DFT results

crystal, space group, case, method, remark, result
body-centered cubic Ta, -, "Ag(Ta)–V(Ta), ground-state configuration along the migration path", RPBE, the same calculation in PBEsol missed its lab check, lowest eigenvalue of the elastic dipole tensor (positive for lattice expansion) -10.6 eV; intermediate eigenvalue of the elastic dipole tensor (positive for lattice expansion) -10.6 eV; largest principal value of the elastic dipole tensor (positive for lattice expansion) -9.6 eV
c-BN, -, "Mo(i), ground-state configuration along the migration path", r2SCAN, a rival form or path lies close; not checked against measurements, "lowest principal elastic dipole moment at charge +2 and E_F = E_v (positive sign: defect expands the lattice) 25.4 eV; middle eigenvalue of the elastic dipole tensor, charge state +2, E_F at the valence band maximum (positive for lattice expansion) 41.2 eV; P_1 in the +2 charge state for E_F = E_v (elastic dipole principal values ordered P_1 ≥ P_2 ≥ P_3, positive for dilatation of the crystal) 114.7 eV"
zinc-blende GaP, "F-43m, No. 216", "Pd(Ga), energetically preferred configuration in each charge state", HSE06, the spin is unsure; not checked against measurements, "lowest principal elastic dipole moment at charge -1 and E_F = E_v (positive sign: defect expands the lattice) -3.6 eV; middle eigenvalue of the elastic dipole tensor, charge state -1, E_F at the valence band maximum (positive for lattice expansion) -2.9 eV; P_1 in the -1 charge state for E_F = E_v (elastic dipole principal values ordered P_1 ≥ P_2 ≥ P_3, positive for dilatation of the crystal) 4.4 eV"
sinoite (N2OSi2), -, "Al(Si)–P(Si), energetically preferred configuration in each charge state", r2SCAN, not checked against measurements, lowest principal value of the force dipole tensor at defect charge q = 0 (positive when it dilates the crystal) 0.5 eV; middle principal value of the elastic dipole tensor P_ij at q = 0 (positive = expands the crystal) 1.2 eV; largest eigenvalue of the defect force-dipole tensor at charge 0 (positive when the defect expands the lattice) 3.1 eV
β-Ga2O3, "C2/m, No. 12", "Fe(Ga)–H(i), energetically preferred configuration in each charge state", r2SCAN, the pair may not be bound; the supercell may bias an open shell's anisotropy; not checked against measurements, "lowest principal elastic dipole moment at charge +2 and E_F = E_v (positive sign: defect expands the lattice) -0.3 eV; middle eigenvalue of the elastic dipole tensor, charge state +2, E_F at the valence band maximum (positive for lattice expansion) 2.9 eV; P_1 in the +2 charge state for E_F = E_v (elastic dipole principal values ordered P_1 ≥ P_2 ≥ P_3, positive for dilatation of the crystal) 4.6 eV"
4H-CSi, -, "defect pair of a silicon-on-carbon antisite and vanadium on the silicon site, energetically preferred configuration in each charge state", r2SCAN, not checked against measurements, "lowest principal elastic dipole moment at charge +1 and E_F = E_v (positive sign: defect expands the lattice) 7.4 eV; middle eigenvalue of the elastic dipole tensor, charge state +1, E_F at the valence band maximum (positive for lattice expansion) 28.8 eV; P_1 in the +1 charge state for E_F = E_v (elastic dipole principal values ordered P_1 ≥ P_2 ≥ P_3, positive for dilatation of the crystal) 28.8 eV"
hexagonal GaN, -, "Mg(Ga)–Mn(Ga), energetically preferred configuration in each charge state", HSE06, not checked against measurements, "lowest principal elastic dipole moment at charge -1 and E_F = E_v (positive sign: defect expands the lattice) 2.2 eV; middle eigenvalue of the elastic dipole tensor, charge state -1, E_F at the valence band maximum (positive for lattice expansion) 6.7 eV; P_1 in the -1 charge state for E_F = E_v (elastic dipole principal values ordered P_1 ≥ P_2 ≥ P_3, positive for dilatation of the crystal) 7.6 eV"
diamond cubic Si, "Fd-3m, No. 227", "Bi(Si)–V(Si), energetically preferred configuration in each charge state", HSE06, the spin is unsure, "lowest principal elastic dipole moment at charge -1 and E_F = E_v (positive sign: defect expands the lattice) -1.6 eV; middle eigenvalue of the elastic dipole tensor, charge state -1, E_F at the valence band maximum (positive for lattice expansion) -1.6 eV; P_1 in the -1 charge state for E_F = E_v (elastic dipole principal values ordered P_1 ≥ P_2 ≥ P_3, positive for dilatation of the crystal) -0.1 eV"
cubic AsB, -, "As(B)–Si(B), energetically preferred configuration in each charge state", DD-r2SCAN, not checked against measurements, "lowest principal elastic dipole moment at charge -1 and E_F = E_v (positive sign: defect expands the lattice) 23.7 eV; middle eigenvalue of the elastic dipole tensor, charge state -1, E_F at the valence band maximum (positive for lattice expansion) 26.1 eV; P_1 in the -1 charge state for E_F = E_v (elastic dipole principal values ordered P_1 ≥ P_2 ≥ P_3, positive for dilatation of the crystal) 32.7 eV"
sphalerite (SZn), -, "Al(Zn)–V(S), energetically preferred configuration in each charge state", DD-r2SCAN, not checked against measurements, "lowest principal elastic dipole moment at charge -1 and E_F = E_v (positive sign: defect expands the lattice) -12.5 eV; middle eigenvalue of the elastic dipole tensor, charge state -1, E_F at the valence band maximum (positive for lattice expansion) -11.9 eV; P_1 in the -1 charge state for E_F = E_v (elastic dipole principal values ordered P_1 ≥ P_2 ≥ P_3, positive for dilatation of the crystal) -2.7 eV"
magnesium oxide (MgO), "Fm-3m, No. 225", "Ni(i), ground-state configuration along the migration path", PBEsol, a rival form or path lies close; the supercell may bias an open shell's anisotropy; not checked against measurements, "lowest principal elastic dipole moment at charge +2 and E_F = E_v (positive sign: defect expands the lattice) 22.4 eV; middle eigenvalue of the elastic dipole tensor, charge state +2, E_F at the valence band maximum (positive for lattice expansion) 23.3 eV; P_1 in the +2 charge state for E_F = E_v (elastic dipole principal values ordered P_1 ≥ P_2 ≥ P_3, positive for dilatation of the crystal) 24.3 eV"
alpha-Al2O3, R-3c, "Zn on Al's site next to interstitial H, in its lowest form at each charge", HSEsol, the supercell may bias an open shell's anisotropy; not checked against measurements, "lowest principal elastic dipole moment at charge +1 and E_F = E_v (positive sign: defect expands the lattice) 8.4 eV; middle eigenvalue of the elastic dipole tensor, charge state +1, E_F at the valence band maximum (positive for lattice expansion) 14.1 eV; P_1 in the +1 charge state for E_F = E_v (elastic dipole principal values ordered P_1 ≥ P_2 ≥ P_3, positive for dilatation of the crystal) 17.8 eV"
monoclinic O2Zr, "P21/c, No. 14", "Mg(Zr)–Nb(Zr), energetically preferred configuration in each charge state", DD-r2SCAN, the pair may not be bound; the supercell may bias an open shell's anisotropy; not checked against measurements, "lowest principal elastic dipole moment at charge -3 and E_F = E_v (positive sign: defect expands the lattice) -1.7 eV; middle eigenvalue of the elastic dipole tensor, charge state -3, E_F at the valence band maximum (positive for lattice expansion) 1.3 eV; P_1 in the -3 charge state for E_F = E_v (elastic dipole principal values ordered P_1 ≥ P_2 ≥ P_3, positive for dilatation of the crystal) 13.3 eV"
CuAu-I ordered InGaAs2, P-4m2, "Be on Ga's site next to interstitial H, an ordered alloy, in its lowest form at each charge", HSE06, not checked against measurements, lowest principal value of the force dipole tensor at defect charge q = 0 (positive when it dilates the crystal) -2.2 eV; middle principal value of the elastic dipole tensor P_ij at q = 0 (positive = expands the crystal) -1.5 eV; largest eigenvalue of the defect force-dipole tensor at charge 0 (positive when the defect expands the lattice) 3.0 eV
tetragonal GeO2, -, "Co(i), ground-state configuration along the migration path", r2SCAN, a rival form or path lies close; not checked against measurements, "lowest principal elastic dipole moment at charge +3 and E_F = E_v (positive sign: defect expands the lattice) 10.3 eV; middle eigenvalue of the elastic dipole tensor, charge state +3, E_F at the valence band maximum (positive for lattice expansion) 15.6 eV; P_1 in the +3 charge state for E_F = E_v (elastic dipole principal values ordered P_1 ≥ P_2 ≥ P_3, positive for dilatation of the crystal) 35.0 eV"
bixbyite In2O3, -, "Hf(In)–V(In), energetically preferred configuration in each charge state", r2SCAN, not checked against measurements, "lowest principal elastic dipole moment at charge -2 and E_F = E_v (positive sign: defect expands the lattice) 1.4 eV; middle eigenvalue of the elastic dipole tensor, charge state -2, E_F at the valence band maximum (positive for lattice expansion) 2.9 eV; P_1 in the -2 charge state for E_F = E_v (elastic dipole principal values ordered P_1 ≥ P_2 ≥ P_3, positive for dilatation of the crystal) 7.7 eV"
diamond-cubic Ge, Fd-3m, "In on Ge's site next to interstitial F, in its lowest form at each charge", HSE06, the pair may not be bound, "lowest principal elastic dipole moment at charge -2 and E_F = E_v (positive sign: defect expands the lattice) 7.9 eV; middle eigenvalue of the elastic dipole tensor, charge state -2, E_F at the valence band maximum (positive for lattice expansion) 9.4 eV; P_1 in the -2 charge state for E_F = E_v (elastic dipole principal values ordered P_1 ≥ P_2 ≥ P_3, positive for dilatation of the crystal) 9.4 eV"
zinc-blende AsGa, -, "Ga(As)–Li(i), energetically preferred configuration in each charge state", HSE06, the spin is unsure, "lowest principal elastic dipole moment at charge +1 and E_F = E_v (positive sign: defect expands the lattice) 1.6 eV; middle eigenvalue of the elastic dipole tensor, charge state +1, E_F at the valence band maximum (positive for lattice expansion) 9.4 eV; P_1 in the +1 charge state for E_F = E_v (elastic dipole principal values ordered P_1 ≥ P_2 ≥ P_3, positive for dilatation of the crystal) 10.9 eV"
cubic diamond (C), -, "As(i), ground-state configuration along the migration path", DD-r2SCAN, a rival form or path lies close; the same calculation in r2SCAN missed its lab check, "lowest principal elastic dipole moment at charge -1 and E_F = E_v (positive sign: defect expands the lattice) 42.7 eV; middle eigenvalue of the elastic dipole tensor, charge state -1, E_F at the valence band maximum (positive for lattice expansion) 55.5 eV; P_1 in the -1 charge state for E_F = E_v (elastic dipole principal values ordered P_1 ≥ P_2 ≥ P_3, positive for dilatation of the crystal) 98.1 eV"
cubic Sc2O3, Ia-3, "Mg on Sc's site next to N on O's site, in its lowest form at each charge", HSE06, the supercell may bias an open shell's anisotropy; not checked against measurements, "lowest principal elastic dipole moment at charge +2 and E_F = E_v (positive sign: defect expands the lattice) 1.1 eV; middle eigenvalue of the elastic dipole tensor, charge state +2, E_F at the valence band maximum (positive for lattice expansion) 7.8 eV; P_1 in the +2 charge state for E_F = E_v (elastic dipole principal values ordered P_1 ≥ P_2 ≥ P_3, positive for dilatation of the crystal) 9.8 eV"
rutile O2Sn, "P42/mnm, No. 136", "Ga(Sn)–Ta(Sn), energetically preferred configuration in each charge state", r2SCAN, not checked against measurements, lowest principal value of the force dipole tensor at defect charge q = 0 (positive when it dilates the crystal) -12.3 eV; middle principal value of the elastic dipole tensor P_ij at q = 0 (positive = expands the crystal) -10.5 eV; largest eigenvalue of the defect force-dipole tensor at charge 0 (positive when the defect expands the lattice) -5.5 eV
HfSiO4, I41/amd, "La on Hf's site next to a vacancy of O, in its lowest form at each charge", DD-r2SCAN, the supercell may bias an open shell's anisotropy; not checked against measurements, "lowest principal elastic dipole moment at charge -2 and E_F = E_v (positive sign: defect expands the lattice) 14.9 eV; middle eigenvalue of the elastic dipole tensor, charge state -2, E_F at the valence band maximum (positive for lattice expansion) 24.6 eV; P_1 in the -2 charge state for E_F = E_v (elastic dipole principal values ordered P_1 ≥ P_2 ≥ P_3, positive for dilatation of the crystal) 30.1 eV"
w-AlN, -, "Si(Al)–Zn(Al), energetically preferred configuration in each charge state", HSE06, not checked against measurements, lowest principal value of the force dipole tensor at defect charge q = 0 (positive when it dilates the crystal) -0.7 eV; middle principal value of the elastic dipole tensor P_ij at q = 0 (positive = expands the crystal) 0.6 eV; largest eigenvalue of the defect force-dipole tensor at charge 0 (positive when the defect expands the lattice) 0.9 eV
monoclinic HfO2, -, "Nb(Hf)–H(i), energetically preferred configuration in each charge state", r2SCAN, the supercell may bias an open shell's anisotropy; not checked against measurements, "lowest principal elastic dipole moment at charge -1 and E_F = E_v (positive sign: defect expands the lattice) -2.5 eV; middle eigenvalue of the elastic dipole tensor, charge state -1, E_F at the valence band maximum (positive for lattice expansion) 2.9 eV; P_1 in the -1 charge state for E_F = E_v (elastic dipole principal values ordered P_1 ≥ P_2 ≥ P_3, positive for dilatation of the crystal) 7.0 eV"
hexagonal La2O3, P-3m1, "Al on La's site next to Hf on La's site, in its lowest form at each charge", DD-r2SCAN, not checked against measurements, "lowest principal elastic dipole moment at charge -1 and E_F = E_v (positive sign: defect expands the lattice) -15.9 eV; middle eigenvalue of the elastic dipole tensor, charge state -1, E_F at the valence band maximum (positive for lattice expansion) -8.8 eV; P_1 in the -1 charge state for E_F = E_v (elastic dipole principal values ordered P_1 ≥ P_2 ≥ P_3, positive for dilatation of the crystal) -1.3 eV"
wurtzite ZnO, P63mc, "Rh on Zn's site, in its lowest form at each charge", r2SCAN, not checked against measurements, lowest principal value of the force dipole tensor at defect charge q = 0 (positive when it dilates the crystal) 5.2 eV; middle principal value of the elastic dipole tensor P_ij at q = 0 (positive = expands the crystal) 5.3 eV; largest eigenvalue of the defect force-dipole tensor at charge 0 (positive when the defect expands the lattice) 5.3 eV
cubic InP, "F-43m, No. 216", "N(P)–V(P), energetically preferred configuration in each charge state", DD-r2SCAN, -, "lowest principal elastic dipole moment at charge +3 and E_F = E_v (positive sign: defect expands the lattice) -0.6 eV; middle eigenvalue of the elastic dipole tensor, charge state +3, E_F at the valence band maximum (positive for lattice expansion) 0.1 eV; P_1 in the +3 charge state for E_F = E_v (elastic dipole principal values ordered P_1 ≥ P_2 ≥ P_3, positive for dilatation of the crystal) 4.1 eV"
cubic Y2O3, Ia-3, "Ca on Y's site next to Ge on Y's site, in its lowest form at each charge", r2SCAN, the supercell may bias an open shell's anisotropy; not checked against measurements, "lowest principal elastic dipole moment at charge +1 and E_F = E_v (positive sign: defect expands the lattice) -8.0 eV; middle eigenvalue of the elastic dipole tensor, charge state +1, E_F at the valence band maximum (positive for lattice expansion) -7.0 eV; P_1 in the +1 charge state for E_F = E_v (elastic dipole principal values ordered P_1 ≥ P_2 ≥ P_3, positive for dilatation of the crystal) -3.2 eV"
calcium fluoride (CaF2), "Fm-3m, No. 225", "Ga(Ca)–V(Ca), ground-state configuration along the migration path", HSE06, a rival form or path lies close; not checked against measurements, "lowest principal elastic dipole moment at charge -1 and E_F = E_v (positive sign: defect expands the lattice) 4.5 eV; middle eigenvalue of the elastic dipole tensor, charge state -1, E_F at the valence band maximum (positive for lattice expansion) 5.5 eV; P_1 in the -1 charge state for E_F = E_v (elastic dipole principal values ordered P_1 ≥ P_2 ≥ P_3, positive for dilatation of the crystal) 7.4 eV"
ZrSiO4, I41/amd, "Y on Zr's site next to Y on Zr's site, in its lowest form at each charge", HSEsol, the supercell may bias an open shell's anisotropy; not checked against measurements, "lowest principal elastic dipole moment at charge -1 and E_F = E_v (positive sign: defect expands the lattice) 22.5 eV; middle eigenvalue of the elastic dipole tensor, charge state -1, E_F at the valence band maximum (positive for lattice expansion) 25.2 eV; P_1 in the -1 charge state for E_F = E_v (elastic dipole principal values ordered P_1 ≥ P_2 ≥ P_3, positive for dilatation of the crystal) 26.1 eV"
cuprite Cu2O, -, "N(O)–N(O), energetically preferred configuration in each charge state", DD-r2SCAN, the spin is unsure; the supercell may bias an open shell's anisotropy; not checked against measurements, "lowest principal elastic dipole moment at charge +1 and E_F = E_v (positive sign: defect expands the lattice) -3.9 eV; middle eigenvalue of the elastic dipole tensor, charge state +1, E_F at the valence band maximum (positive for lattice expansion) -2.3 eV; P_1 in the +1 charge state for E_F = E_v (elastic dipole principal values ordered P_1 ≥ P_2 ≥ P_3, positive for dilatation of the crystal) -0.1 eV"
Ni, Fm-3m, "Zr on Ni's site next to a vacancy of Ni, in the lowest form on its migration path", PBEsol, the same calculation in RPBE missed its lab check, lowest eigenvalue of the elastic dipole tensor (positive for lattice expansion) 1.4 eV; intermediate eigenvalue of the elastic dipole tensor (positive for lattice expansion) 8.6 eV; largest principal value of the elastic dipole tensor (positive for lattice expansion) 9.6 eV